Mg4GaNbO8 (space group F-43m) / TPSSh / calculated band gap: 4.58 eV
full-Heusler MnRh2Sb (space group No. 225) / DFT-HSE06 / net moment: 1.50 μB per atom
orthorhombic ordered Sn0.4Ge0.6 (space group No. 74) / DFT-PBEsol / volume: 27.5 Å³ per atom
orthorhombic ordered RbBr0.75I0.25 (space group No. 65) / DFT-PBEsol / mean electron mass: 0.35 electron masses